Computed values

[r2SCAN ΔSCF] amorphous InGaZnO4 (cooled at 3 K/ps), In atom (neighbours O at 2.13, 2.16, 2.16, 2.17, 2.25 and 2.27 Å; nearest metal Zn at 3.00 Å; 2.47 Å from the defect) at interstitial H (charge +1; as a hydroxyl; nearest metals Zn at 2.3 Å, Ga at 2.4 Å, In at 2.5 Å, In at 2.8 Å and Zn at 3.0 Å) (remark: not checked against measurements; a learned potential made the glass; includes a lasting rearrangement of the glass; without the cell's charged background, about 0.2 eV higher per unit of positive charge): core-level In 3d binding-energy shift (relative to its element's mean in the defect-free film) = -0.16 eV
[rev-vdW-DF2] reaction SiN(CH3)2* + H* → HN(CH3)2* + Si* on Si-terminated MnP-type RhSi(011) (axes b < a < c) (remark: not checked against measurements): reaction energy (each species adsorbed separately) = -0.29 eV
[transition-state theory on HSE06-D3(BJ)//r2SCAN+rVV10] Cu native-oxide surrogate, Cu2O(100) with 5.6 bridging OH per square nanometer, reaction C4H9S* + H2 → BuSH + H* at a full inhibitor layer of butanethiol (bound by BuSH + OH* → C4H9S* + H2O; 5.6 per nm²), lateral cell area 1.43 nm², under 10 Pa of gas (remark: r2SCAN+rVV10 missed its lab check on layers' densities and losses; a higher saddle may lie on the way): log10 of the net rate per site in s⁻¹, ignoring competing reactions (150 °C) = -18.6, log10 of the net rate per site in s⁻¹, ignoring competing reactions (250 °C) = -14.4, log10 of the net rate per site in s⁻¹, ignoring competing reactions (350 °C) = -11.6, log10 of the net rate per site in s⁻¹, ignoring competing reactions (450 °C) = -9.5
[ωB97M-V//PBE0-D3(BJ)] the gas-phase reaction Sb(OEt)3 → SbH(OEt)2 + MeCHO (remark: not checked against measurements): reaction enthalpy at 298 K = 118.7 kJ/mol, Gibbs energy of reaction at 298 K and 1 bar = 68 kJ/mol, Gibbs energy of reaction at 500 K and 1 bar = 31 kJ/mol, Gibbs energy of reaction at 700 K and 1 bar = -6 kJ/mol